Relaxed structures from a DFT study of S on C's site at the C core of the basal 90° Shockley partial in SiC (P63mc)

They can include metastable forms and reference structures, such as a clean host or a free molecule. Learned potentials proposed many of the starting structures, and made any amorphous part.

The defect in the dipole's cell (C447SSi448), relaxed in r2SCAN with forces of up to 0.16 eV/Å left:
896
Lattice="19.5304 -20.1947 -1.4829 17.7455 20.1947 1.5496 0 0 12.3107" pbc="T T T"
Si 5.295 -2.253 -0.055
C 19.09 -17.971 -0.019
Si 20.886 -17.345 -0.012
C 20.976 -15.451 0.004
C 15.685 -15.425 -0.009
Si 17.458 -14.802 0
Si 22.768 -14.824 0.013
C 17.498 -12.909 0.018
C 22.812 -12.919 0.031
Si 15.736 -12.277 0.016
Si 21.039 -12.285 0.028
Si 26.387 -12.315 0.049
C 10.429 -10.412 0.022
C 15.738 -10.398 0.031
C 21.052 -10.391 0.042
Si 13.966 -9.781 0.03
Si 19.273 -9.76 0.04
C 8.651 -7.944 0.01
C 13.947 -7.904 0.045
Si 10.425 -7.35 0.034
C 31.809 -5.32 0.03
Si 6.927 -4.862 -0.002
Si 28.179 -4.577 0.036
C 6.984 -2.987 -0.03
C 33.728 -2.814 0.001
C 28.169 -2.603 0.002
Si 31.961 -2.152 -0.018
Si 7.19 0.309 0.037
C 26.399 -10.398 0.054
Si 24.619 -9.748 0.051
C 19.254 -7.865 0.055
C 24.617 -7.832 0.064
C 29.972 -7.829 0.052
Si 15.703 -7.261 0.052
Si 21.026 -7.231 0.062
Si 26.4 -7.179 0.066
C 10.42 -5.498 0.052
C 15.656 -5.38 0.072
C 20.975 -5.34 0.08
C 26.385 -5.258 0.079
Si 12.159 -4.826 0.063
Si 17.403 -4.73 0.078
Si 22.743 -4.693 0.09
C 12.115 -2.954 0.088
C 17.295 -2.838 0.099
C 22.63 -2.8 0.119
Si 10.358 -2.402 0.093
Si 15.501 -2.222 0.102
Si 20.804 -2.187 0.109
Si 26.228 -2.076 0.13
C 15.289 -0.337 0.126
C 20.589 -0.304 0.127
Si 18.784 0.322 0.112
C 10.211 -0.572 0.167
Si 13.457 0.265 0.159
Si 24.053 0.37 0.189
C 25.845 -0.22 0.297
C 29.616 -0.196 1.304
C 7.979 -0.524 1.365
Si 31.404 0.385 1.429
Si 18.234 -17.333 1.521
C 18.322 -15.442 1.537
Si 14.83 -14.777 1.533
Si 20.103 -14.811 1.545
Si 7.771 -7.344 1.546
C 7.782 -5.487 1.537
C 4.412 -2.876 1.487
C 30.995 -2.761 1.534
Si 7.853 -2.347 1.5
Si 2.684 -2.215 1.484
Si 34.659 -2.187 1.535
Si 29.206 -2.052 1.502
C 2.853 -0.318 1.464
C 34.864 -0.293 1.499
Si 4.644 0.299 1.465
Si 36.663 0.332 1.518
C 4.899 2.191 1.477
C 31.581 2.274 1.502
Si 6.737 2.806 1.501
Si 33.353 2.881 1.519
Si 28.165 3.022 1.526
C 6.801 4.698 1.518
C 28.178 4.871 1.541
Si 29.947 5.452 1.541
C 12.205 9.772 1.548
Si 10.429 10.434 1.542
C 15.798 12.307 1.533
C 21.098 12.285 1.541
Si 17.581 12.93 1.533
Si 22.869 12.888 1.545
Si 12.24 12.971 1.529
C 17.639 14.823 1.515
C 22.901 14.766 1.528
Si 14.094 15.482 1.509
Si 19.428 15.452 1.515
C 19.542 17.35 1.49
Si 17.796 17.994 1.486
C 23.644 -15.463 1.554
C 14.856 -12.894 1.552
C 20.149 -12.912 1.563
C 25.482 -12.936 1.586
Si 13.091 -12.271 1.551
Si 18.381 -12.283 1.56
Si 23.708 -12.29 1.576
C 13.088 -10.405 1.565
C 18.389 -10.395 1.575
C 23.724 -10.387 1.587
Si 11.315 -9.803 1.563
Si 16.615 -9.766 1.574
Si 21.942 -9.753 1.585
Si 27.291 -9.748 1.595
C 11.305 -7.941 1.572
C 16.594 -7.878 1.589
C 21.931 -7.851 1.599
C 27.296 -7.82 1.601
Si 13.06 -7.298 1.584
Si 18.357 -7.244 1.596
Si 23.709 -7.21 1.605
Si 29.079 -7.173 1.59
C 13.028 -5.428 1.605
C 18.304 -5.357 1.614
C 23.67 -5.311 1.623
C 29.092 -5.238 1.577
Si 9.542 -4.886 1.585
Si 14.761 -4.753 1.612
Si 20.062 -4.714 1.622
Si 30.922 -4.662 1.566
Si 25.449 -4.646 1.628
C 9.548 -3.038 1.62
C 14.662 -2.862 1.635
C 19.947 -2.822 1.644
Si 12.873 -2.258 1.643
Si 18.14 -2.202 1.639
C 10.477 2.072 1.621
C 15.946 2.199 1.626
C 21.255 2.231 1.635
C 26.43 2.391 1.636
Si 12.292 2.747 1.618
Si 17.707 2.836 1.623
Si 22.991 2.879 1.639
C 12.229 4.658 1.588
C 17.618 4.725 1.601
C 22.924 4.763 1.607
Si 8.621 5.28 1.556
Si 14.017 5.321 1.59
Si 19.382 5.365 1.601
Si 24.665 5.434 1.594
C 8.634 7.214 1.551
C 13.989 7.232 1.572
C 19.341 7.259 1.581
C 24.645 7.305 1.577
C 29.954 7.321 1.559
Si 12.202 7.856 1.563
Si 17.559 7.878 1.575
Si 22.871 7.898 1.579
Si 28.18 7.924 1.562
C 17.55 9.77 1.557
C 22.858 9.771 1.565
Si 15.775 10.404 1.55
Si 21.089 10.398 1.559
Si 26.399 10.386 1.567
C 25.357 -2.747 1.665
Si 23.495 -2.157 1.662
C 12.572 -0.384 1.71
C 17.94 -0.317 1.652
C 23.228 -0.278 1.713
Si 16.126 0.306 1.656
Si 21.43 0.339 1.67
Si 10.605 0.168 1.774
Si 26.625 0.546 1.879
Si 28.829 0.549 2.807
Si 7.342 0.227 2.886
C 6.988 -2.985 3.033
Si 5.305 -2.252 3.023
C 5.501 -0.352 2.98
C 32.228 -0.264 2.983
Si 2.022 0.323 3.006
Si 34.023 0.348 3.033
C 7.636 2.121 3.019
C 2.215 2.215 3.013
C 29.006 2.395 3.044
Si 4.027 2.836 3.018
Si 30.763 2.944 3.048
C 16.884 17.361 3.03
C 19.087 -17.97 3.061
Si 20.882 -17.341 3.069
C 15.685 -15.425 3.069
C 20.973 -15.448 3.084
Si 17.457 -14.801 3.078
Si 22.765 -14.819 3.093
C 17.498 -12.908 3.095
C 22.81 -12.916 3.11
Si 15.735 -12.276 3.094
Si 21.038 -12.284 3.106
Si 26.387 -12.31 3.129
C 10.43 -10.413 3.099
C 15.737 -10.398 3.108
C 21.052 -10.39 3.12
C 26.399 -10.395 3.132
Si 13.965 -9.779 3.107
Si 19.273 -9.76 3.117
Si 24.619 -9.746 3.129
C 8.65 -7.947 3.088
C 13.946 -7.902 3.12
C 19.255 -7.865 3.132
C 24.617 -7.831 3.142
C 29.972 -7.828 3.129
Si 10.422 -7.346 3.107
Si 15.702 -7.26 3.128
Si 21.026 -7.231 3.14
Si 26.4 -7.178 3.143
C 10.411 -5.494 3.121
C 15.654 -5.377 3.147
C 31.809 -5.32 3.108
Si 6.928 -4.849 3.065
Si 12.143 -4.813 3.143
Si 28.18 -4.577 3.114
C 33.728 -2.814 3.08
C 28.17 -2.603 3.079
Si 31.961 -2.152 3.06
C 34.196 2.238 3.057
Si 9.522 2.679 3.128
C 9.517 4.619 3.111
C 14.936 4.706 3.134
C 20.28 4.74 3.144
C 25.547 4.835 3.134
C 30.81 4.817 3.075
Si 5.917 5.348 3.055
Si 11.315 5.287 3.119
Si 16.711 5.351 3.134
Si 22.034 5.384 3.141
Si 27.301 5.469 3.091
C 11.308 7.213 3.103
C 16.672 7.25 3.116
C 21.998 7.271 3.121
C 27.295 7.329 3.099
Si 9.529 7.861 3.091
Si 14.884 7.868 3.108
Si 20.221 7.884 3.117
Si 25.521 7.917 3.112
C 9.536 9.785 3.082
C 14.881 9.769 3.091
C 20.208 9.769 3.1
C 25.513 9.778 3.107
Si 13.103 10.412 3.085
Si 18.437 10.402 3.093
Si 23.739 10.39 3.102
C 13.124 12.325 3.071
C 18.455 12.299 3.075
C 23.741 12.265 3.087
Si 14.917 12.941 3.069
Si 20.23 12.918 3.077
C 14.971 14.838 3.052
C 20.281 14.807 3.06
Si 22.059 15.421 3.064
Si 16.771 15.463 3.051
C 20.976 -5.34 3.157
C 26.386 -5.258 3.157
Si 17.401 -4.728 3.154
Si 22.744 -4.693 3.167
C 12.082 -2.93 3.177
C 17.29 -2.836 3.173
C 22.631 -2.8 3.196
Si 10.313 -2.395 3.203
Si 15.492 -2.219 3.174
Si 20.806 -2.187 3.185
Si 26.229 -2.076 3.207
C 15.267 -0.334 3.195
C 20.593 -0.303 3.202
Si 13.424 0.271 3.22
Si 18.79 0.323 3.185
C 13.245 2.165 3.165
C 18.615 2.216 3.165
C 23.87 2.261 3.185
Si 15.021 2.812 3.158
Si 20.364 2.853 3.168
Si 25.571 2.973 3.172
Si 24.054 0.37 3.266
C 25.846 -0.22 3.375
C 9.865 -0.568 3.478
C 8.274 -0.553 4.234
C 29.615 -0.196 4.382
Si 7.883 -2.387 4.542
C 2.879 -0.316 4.54
Si 4.691 0.301 4.519
Si 31.403 0.385 4.507
C 17.97 19.89 4.549
Si 18.231 -17.331 4.599
C 23.646 -15.462 4.63
C 18.321 -15.44 4.616
Si 14.83 -14.776 4.61
Si 20.102 -14.809 4.624
C 14.856 -12.894 4.629
C 20.148 -12.911 4.641
Si 13.091 -12.271 4.628
Si 18.38 -12.282 4.638
C 13.088 -10.406 4.641
Si 11.315 -9.803 4.639
C 11.305 -7.941 4.645
Si 7.769 -7.347 4.622
C 7.78 -5.492 4.61
Si 30.922 -4.662 4.644
C 4.417 -2.878 4.565
C 30.994 -2.761 4.612
Si 2.692 -2.214 4.561
Si 34.657 -2.187 4.615
Si 29.206 -2.052 4.58
C 34.86 -0.293 4.58
Si 36.657 0.333 4.602
C 4.908 2.193 4.551
C 31.58 2.274 4.58
Si 6.753 2.785 4.555
Si 33.353 2.882 4.597
Si 28.165 3.022 4.603
C 6.807 4.689 4.591
C 28.178 4.87 4.619
Si 8.622 5.287 4.635
Si 29.947 5.452 4.618
C 8.633 7.219 4.63
C 13.992 7.237 4.65
C 29.954 7.321 4.637
Si 12.203 7.86 4.64
Si 28.18 7.924 4.639
C 12.206 9.774 4.626
C 17.55 9.77 4.634
C 22.857 9.77 4.642
Si 10.429 10.435 4.62
Si 15.775 10.405 4.627
Si 21.088 10.398 4.636
Si 26.399 10.384 4.645
C 15.797 12.307 4.611
C 21.098 12.284 4.619
Si 17.58 12.929 4.611
Si 22.869 12.888 4.622
Si 12.24 12.971 4.607
C 17.637 14.822 4.594
C 22.902 14.763 4.606
Si 19.425 15.45 4.596
Si 14.094 15.482 4.587
C 19.536 17.347 4.576
Si 17.792 17.994 4.569
C 25.483 -12.938 4.662
Si 23.708 -12.29 4.653
C 18.389 -10.394 4.652
C 23.724 -10.387 4.665
Si 16.615 -9.766 4.65
Si 21.942 -9.753 4.662
Si 27.291 -9.747 4.674
C 16.594 -7.878 4.664
C 21.931 -7.851 4.676
C 27.296 -7.82 4.679
Si 13.059 -7.297 4.658
Si 18.357 -7.244 4.672
Si 23.709 -7.21 4.683
Si 29.079 -7.173 4.668
C 13.026 -5.425 4.676
C 18.305 -5.357 4.689
C 23.67 -5.311 4.701
C 29.092 -5.238 4.655
Si 9.545 -4.912 4.668
Si 14.761 -4.753 4.687
Si 20.063 -4.714 4.699
Si 25.449 -4.646 4.706
C 9.556 -3.083 4.719
C 14.663 -2.861 4.71
C 19.949 -2.822 4.719
C 25.357 -2.747 4.743
Si 12.877 -2.26 4.721
Si 18.143 -2.202 4.711
Si 23.495 -2.157 4.74
C 17.946 -0.316 4.719
Si 16.136 0.308 4.716
Si 21.431 0.339 4.747
C 10.508 2.086 4.698
C 15.951 2.202 4.697
C 21.255 2.231 4.713
C 26.43 2.391 4.714
Si 12.309 2.765 4.694
Si 17.71 2.838 4.698
Si 22.991 2.879 4.717
C 12.238 4.669 4.665
C 17.62 4.727 4.677
C 22.924 4.763 4.684
Si 14.023 5.328 4.667
Si 19.383 5.366 4.678
Si 24.665 5.434 4.672
C 19.342 7.259 4.658
C 24.645 7.305 4.655
Si 17.56 7.879 4.652
Si 22.871 7.897 4.656
C 12.588 -0.378 4.787
C 23.229 -0.278 4.791
Si 10.705 0.187 4.905
Si 26.624 0.546 4.957
Si 7.491 0.213 5.856
Si 28.828 0.549 5.885
C 5.604 -0.354 6.005
C 19.088 -17.969 6.137
Si 20.884 -17.34 6.143
C 15.684 -15.425 6.147
Si 6.937 -4.847 6.135
C 7.012 -2.97 6.102
Si 5.327 -2.25 6.084
Si 31.96 -2.151 6.139
C 32.225 -0.264 6.061
Si 2.037 0.325 6.075
Si 34.02 0.349 6.111
C 7.679 2.112 6.071
C 2.22 2.217 6.088
C 34.194 2.239 6.136
C 29.005 2.395 6.121
Si 4.033 2.838 6.087
Si 30.763 2.944 6.126
Si 5.92 5.345 6.126
C 13.124 12.325 6.149
Si 14.917 12.941 6.147
C 14.97 14.838 6.13
C 20.282 14.806 6.138
Si 22.062 15.422 6.139
Si 16.77 15.463 6.13
C 16.882 17.36 6.111
C 20.974 -15.447 6.161
Si 17.457 -14.801 6.156
Si 22.766 -14.821 6.169
C 17.497 -12.908 6.173
C 22.81 -12.917 6.188
Si 15.735 -12.276 6.171
Si 21.038 -12.284 6.184
Si 26.388 -12.313 6.205
C 10.43 -10.413 6.176
C 15.738 -10.398 6.185
C 21.052 -10.39 6.197
C 26.399 -10.396 6.21
Si 13.965 -9.781 6.183
Si 19.273 -9.76 6.195
Si 24.619 -9.747 6.207
C 8.651 -7.949 6.164
C 13.948 -7.904 6.194
C 19.255 -7.865 6.209
C 24.617 -7.831 6.219
C 29.972 -7.828 6.207
Si 10.426 -7.356 6.186
Si 15.703 -7.261 6.204
Si 21.026 -7.231 6.217
Si 26.4 -7.178 6.222
C 10.42 -5.509 6.202
C 15.657 -5.379 6.22
C 20.976 -5.34 6.235
C 26.385 -5.258 6.235
C 31.809 -5.32 6.186
Si 12.15 -4.821 6.22
Si 17.405 -4.73 6.229
Si 22.744 -4.693 6.245
Si 28.179 -4.577 6.192
C 17.299 -2.838 6.247
C 33.726 -2.814 6.158
C 28.169 -2.603 6.157
Si 15.508 -2.221 6.244
C 13.266 2.171 6.234
C 18.615 2.215 6.242
Si 9.558 2.693 6.201
Si 15.035 2.819 6.232
Si 20.364 2.853 6.246
C 9.528 4.627 6.186
C 14.943 4.712 6.21
C 20.28 4.739 6.222
C 25.546 4.834 6.212
C 30.81 4.817 6.153
Si 11.324 5.295 6.197
Si 16.715 5.354 6.211
Si 22.034 5.384 6.219
Si 27.301 5.468 6.168
C 11.31 7.218 6.181
C 16.674 7.253 6.193
C 21.998 7.27 6.199
C 27.295 7.329 6.177
Si 9.53 7.864 6.169
Si 14.886 7.871 6.186
Si 20.221 7.885 6.195
Si 25.521 7.916 6.19
C 9.536 9.787 6.16
C 14.882 9.771 6.169
C 20.208 9.769 6.178
C 25.512 9.777 6.184
Si 13.104 10.413 6.163
Si 18.437 10.403 6.171
Si 23.739 10.389 6.179
C 18.455 12.298 6.153
C 23.74 12.262 6.165
Si 20.231 12.917 6.154
C 12.1 -2.938 6.254
C 22.631 -2.8 6.273
Si 10.336 -2.405 6.277
Si 20.806 -2.187 6.262
Si 26.228 -2.076 6.285
C 15.308 -0.335 6.254
C 20.593 -0.304 6.279
Si 13.494 0.278 6.272
Si 18.79 0.323 6.259
Si 24.052 0.37 6.345
C 23.869 2.261 6.263
Si 25.57 2.973 6.25
C 9.932 -0.566 6.549
C 25.845 -0.22 6.453
C 8.338 -0.548 7.287
C 29.614 -0.196 7.46
C 4.433 -2.871 7.635
Si 7.919 -2.384 7.613
Si 2.703 -2.213 7.631
C 2.912 -0.316 7.599
Si 4.736 0.3 7.556
Si 31.402 0.386 7.586
C 4.925 2.191 7.614
Si 6.766 2.789 7.606
Si 17.795 17.994 7.646
C 17.979 19.891 7.625
Si 18.233 -17.331 7.676
C 23.649 -15.468 7.703
C 18.322 -15.441 7.693
Si 14.83 -14.777 7.688
Si 20.103 -14.81 7.701
C 14.856 -12.895 7.707
C 20.148 -12.912 7.718
C 25.485 -12.944 7.738
Si 13.092 -12.272 7.706
Si 18.381 -12.282 7.716
Si 23.71 -12.293 7.73
C 13.09 -10.407 7.719
C 18.389 -10.395 7.73
C 23.725 -10.389 7.742
Si 11.316 -9.807 7.717
Si 16.615 -9.766 7.728
Si 21.943 -9.754 7.74
C 11.308 -7.947 7.724
C 16.594 -7.878 7.742
Si 7.771 -7.348 7.698
Si 13.064 -7.304 7.734
Si 18.357 -7.244 7.75
Si 29.079 -7.173 7.745
C 7.786 -5.489 7.684
C 13.037 -5.436 7.749
C 29.092 -5.238 7.733
Si 9.556 -4.919 7.742
Si 30.921 -4.662 7.722
C 30.994 -2.761 7.69
Si 34.658 -2.187 7.692
Si 29.205 -2.052 7.658
C 34.862 -0.293 7.656
Si 36.659 0.334 7.675
C 31.58 2.274 7.658
Si 33.352 2.882 7.675
Si 28.164 3.022 7.681
C 6.814 4.687 7.659
C 12.248 4.676 7.741
C 28.178 4.87 7.697
Si 8.629 5.287 7.711
Si 14.029 5.333 7.744
Si 24.665 5.434 7.75
Si 29.947 5.452 7.696
C 8.635 7.218 7.707
C 13.995 7.24 7.727
C 19.342 7.259 7.736
C 24.644 7.304 7.733
C 29.954 7.32 7.714
Si 12.205 7.861 7.718
Si 17.56 7.879 7.73
Si 22.87 7.897 7.734
Si 28.181 7.923 7.717
C 12.206 9.775 7.704
C 17.551 9.771 7.713
C 22.857 9.77 7.721
Si 10.429 10.435 7.698
Si 15.775 10.405 7.706
Si 21.089 10.398 7.714
Si 26.399 10.383 7.722
C 15.798 12.308 7.689
C 21.1 12.286 7.697
Si 17.581 12.93 7.689
Si 22.872 12.89 7.699
Si 12.24 12.971 7.685
C 17.638 14.822 7.672
C 22.909 14.768 7.683
Si 14.093 15.482 7.665
Si 19.427 15.45 7.672
C 19.54 17.347 7.653
Si 27.292 -9.748 7.751
C 21.931 -7.851 7.754
C 27.296 -7.82 7.757
Si 23.709 -7.21 7.761
C 18.305 -5.358 7.767
C 23.67 -5.311 7.779
Si 14.771 -4.758 7.762
Si 20.063 -4.715 7.776
Si 25.448 -4.646 7.784
C 9.579 -3.093 7.789
C 14.689 -2.869 7.781
C 19.95 -2.823 7.797
C 25.356 -2.747 7.821
Si 12.914 -2.268 7.79
Si 18.146 -2.203 7.789
Si 23.494 -2.157 7.818
C 12.705 -0.379 7.811
C 17.951 -0.318 7.797
Si 16.146 0.307 7.793
Si 21.428 0.339 7.825
C 10.545 2.087 7.759
C 15.952 2.201 7.777
C 21.254 2.23 7.791
C 26.43 2.391 7.791
Si 12.33 2.775 7.766
Si 17.711 2.837 7.777
Si 22.99 2.878 7.795
C 17.621 4.727 7.756
C 22.924 4.763 7.762
Si 19.384 5.366 7.756
C 23.227 -0.278 7.869
Si 10.873 0.187 7.91
Si 26.624 0.546 8.035
Si 7.458 0.275 8.833
Si 28.828 0.549 8.964
C 5.612 -0.349 9.073
C 32.226 -0.264 9.139
Si 2.045 0.324 9.138
C 7.683 2.126 9.14
C 19.091 -17.97 9.212
Si 20.887 -17.344 9.218
C 20.976 -15.45 9.237
C 15.685 -15.425 9.225
Si 17.458 -14.801 9.234
Si 22.769 -14.825 9.245
Si 15.736 -12.277 9.249
C 8.652 -7.946 9.242
Si 6.939 -4.855 9.205
C 7.022 -2.958 9.172
C 33.727 -2.814 9.235
C 28.169 -2.603 9.235
Si 5.329 -2.246 9.159
Si 31.96 -2.151 9.216
Si 34.021 0.349 9.188
C 2.225 2.215 9.158
C 34.195 2.239 9.213
C 29.005 2.396 9.199
Si 4.039 2.832 9.157
Si 30.763 2.944 9.204
C 30.81 4.817 9.231
Si 5.924 5.336 9.201
Si 27.301 5.469 9.246
Si 9.531 7.862 9.247
C 9.537 9.785 9.238
C 14.882 9.771 9.248
Si 13.104 10.413 9.241
Si 18.438 10.403 9.249
C 13.125 12.325 9.227
C 18.457 12.3 9.231
C 23.742 12.264 9.242
Si 14.917 12.941 9.224
Si 20.233 12.919 9.231
C 14.971 14.838 9.207
C 20.287 14.809 9.214
Si 22.067 15.426 9.212
Si 16.771 15.463 9.207
C 16.883 17.361 9.186
C 17.498 -12.909 9.251
C 22.811 -12.92 9.264
Si 21.039 -12.285 9.261
Si 26.388 -12.316 9.282
C 10.43 -10.413 9.255
C 15.738 -10.399 9.264
C 21.052 -10.391 9.275
C 26.399 -10.398 9.287
Si 13.966 -9.781 9.262
Si 19.273 -9.76 9.273
Si 24.62 -9.748 9.285
C 13.948 -7.905 9.274
C 19.254 -7.865 9.288
C 24.617 -7.832 9.297
C 29.972 -7.828 9.285
Si 10.43 -7.36 9.263
Si 15.703 -7.263 9.283
Si 21.026 -7.231 9.295
Si 26.4 -7.179 9.299
C 10.431 -5.514 9.276
C 15.659 -5.382 9.3
C 20.975 -5.34 9.313
C 26.385 -5.258 9.312
C 31.809 -5.32 9.264
Si 12.17 -4.836 9.293
Si 17.406 -4.731 9.309
Si 22.743 -4.693 9.323
Si 28.179 -4.577 9.27
C 12.142 -2.971 9.32
C 17.303 -2.84 9.327
Si 10.397 -2.402 9.317
Si 15.514 -2.224 9.326
Si 20.804 -2.188 9.341
C 15.319 -0.338 9.338
Si 18.786 0.321 9.342
C 13.265 2.165 9.316
C 18.613 2.214 9.322
C 23.869 2.261 9.34
Si 9.578 2.68 9.264
Si 15.034 2.816 9.313
Si 20.362 2.852 9.325
Si 25.57 2.973 9.328
C 9.532 4.619 9.259
C 14.943 4.709 9.289
C 20.28 4.739 9.3
C 25.546 4.835 9.29
Si 11.326 5.292 9.273
Si 16.715 5.353 9.29
Si 22.033 5.384 9.297
C 11.311 7.217 9.258
C 16.674 7.252 9.271
C 21.998 7.27 9.277
C 27.296 7.33 9.255
Si 14.886 7.871 9.265
Si 20.221 7.885 9.273
Si 25.521 7.916 9.268
C 20.208 9.77 9.256
C 25.513 9.777 9.263
Si 23.739 10.389 9.257
C 22.63 -2.8 9.351
Si 26.228 -2.076 9.363
C 10.313 -0.59 9.427
C 20.59 -0.304 9.359
Si 13.511 0.269 9.351
Si 24.051 0.37 9.422
C 25.844 -0.22 9.531
C 29.615 -0.196 10.538
Si 4.71 0.302 10.639
C 4.429 -2.866 10.708
Si 7.876 -2.564 10.748
Si 2.697 -2.212 10.705
Si 29.206 -2.052 10.735
S 8.286 -0.424 10.655
C 2.895 -0.316 10.666
C 34.865 -0.293 10.731
Si 36.664 0.333 10.748
Si 31.403 0.385 10.663
C 4.917 2.186 10.691
C 31.58 2.274 10.736
Si 6.754 2.77 10.702
C 6.813 4.675 10.737
C 17.64 14.823 10.749
Si 14.094 15.482 10.742
Si 19.429 15.452 10.747
C 19.543 17.349 10.723
Si 17.797 17.995 10.719
C 17.985 19.891 10.692
Si 18.235 -17.333 10.753
C 23.648 -15.47 10.782
C 18.323 -15.442 10.77
Si 14.83 -14.777 10.766
Si 20.104 -14.811 10.778
C 14.856 -12.894 10.785
C 20.149 -12.913 10.796
C 25.485 -12.944 10.814
Si 13.091 -12.271 10.784
Si 18.381 -12.283 10.793
Si 23.709 -12.293 10.807
C 13.089 -10.406 10.798
C 18.39 -10.395 10.808
C 23.725 -10.389 10.82
Si 11.315 -9.805 10.797
Si 16.615 -9.766 10.806
Si 21.943 -9.754 10.818
Si 27.291 -9.75 10.828
C 11.306 -7.943 10.806
C 16.593 -7.878 10.821
C 21.931 -7.851 10.832
C 27.296 -7.821 10.834
Si 7.771 -7.343 10.776
Si 13.064 -7.305 10.817
Si 18.357 -7.244 10.829
Si 23.709 -7.21 10.838
Si 29.079 -7.174 10.823
C 7.787 -5.478 10.766
C 13.037 -5.438 10.835
C 18.304 -5.358 10.847
C 29.092 -5.238 10.811
Si 9.57 -4.922 10.813
Si 14.771 -4.76 10.843
Si 30.921 -4.662 10.799
C 9.593 -3.085 10.841
C 30.994 -2.761 10.767
Si 34.659 -2.187 10.768
C 10.523 2.075 10.839
Si 12.317 2.766 10.847
Si 33.353 2.882 10.753
Si 28.164 3.022 10.759
C 12.242 4.669 10.82
C 17.619 4.725 10.835
C 22.924 4.763 10.84
C 28.178 4.871 10.774
Si 8.627 5.276 10.786
Si 14.025 5.328 10.823
Si 19.382 5.365 10.834
Si 24.665 5.434 10.828
Si 29.947 5.452 10.774
C 8.634 7.212 10.783
C 13.993 7.236 10.805
C 19.341 7.259 10.814
C 24.645 7.305 10.811
C 29.954 7.321 10.792
Si 12.204 7.858 10.797
Si 17.56 7.878 10.809
Si 22.871 7.897 10.812
Si 28.18 7.924 10.795
C 12.206 9.773 10.782
C 17.551 9.771 10.791
C 22.858 9.771 10.798
Si 10.429 10.434 10.776
Si 15.775 10.405 10.784
Si 21.09 10.399 10.792
Si 26.399 10.384 10.8
C 15.798 12.308 10.766
C 21.101 12.288 10.775
Si 17.582 12.93 10.766
Si 22.873 12.891 10.776
Si 12.24 12.971 10.763
C 22.911 14.773 10.759
C 23.67 -5.311 10.856
Si 20.062 -4.715 10.855
Si 25.448 -4.646 10.862
C 14.689 -2.871 10.865
C 19.948 -2.823 10.877
C 25.356 -2.747 10.898
Si 12.914 -2.275 10.867
Si 18.142 -2.204 10.872
Si 23.494 -2.157 10.896
C 12.72 -0.391 10.91
C 17.943 -0.318 10.883
C 23.226 -0.278 10.947
Si 10.883 0.181 10.937
Si 16.132 0.304 10.887
Si 21.427 0.339 10.904
C 15.947 2.198 10.86
C 21.254 2.23 10.869
C 26.43 2.391 10.869
Si 17.708 2.835 10.857
Si 22.99 2.878 10.873
Si 26.624 0.546 11.112
Si 28.829 0.549 12.041
C 5.444 -0.35 12.209
C 32.228 -0.264 12.216
Si 2.039 0.321 12.22
C 2.223 2.212 12.238
Si 4.035 2.829 12.242
Si 34.024 0.348 12.264
C 7.618 2.143 12.27
C 34.197 2.238 12.29
C 29.006 2.396 12.277
Si 30.763 2.944 12.282
C 9.518 4.606 12.338
C 30.81 4.817 12.308
Si 5.922 5.337 12.279
Si 27.301 5.469 12.324
C 11.308 7.21 12.336
C 16.672 7.25 12.349
C 27.296 7.33 12.332
Si 9.529 7.859 12.323
Si 14.884 7.868 12.342
Si 25.521 7.917 12.346
C 9.536 9.784 12.315
C 14.881 9.769 12.325
C 20.208 9.769 12.333
C 25.513 9.778 12.34
Si 13.104 10.412 12.319
Si 18.438 10.403 12.327
Si 23.74 10.391 12.335
C 13.125 12.325 12.304
C 18.457 12.3 12.308
C 23.742 12.267 12.32
Si 14.917 12.941 12.302
Si 20.233 12.92 12.309
C 14.971 14.838 12.285
C 20.286 14.81 12.291
Si 22.066 15.426 12.291
Si 16.772 15.463 12.283
C 16.885 17.361 12.261
C 13.247 2.161 12.402
C 18.613 2.214 12.4
C 23.87 2.261 12.418
Si 9.534 2.658 12.355
Si 15.022 2.811 12.394
Si 20.362 2.852 12.402
Si 25.571 2.973 12.405
C 14.937 4.705 12.368
C 20.279 4.739 12.378
C 25.546 4.835 12.368
Si 11.316 5.282 12.351
Si 16.711 5.35 12.368
Si 22.033 5.384 12.375
C 21.998 7.271 12.354
Si 20.221 7.884 12.35
C 17.981 19.89 13.771
